At the GGA-PBEsol level, GaAl6 (space group C2/m) shows a volume of 16.4 Å³ per atom.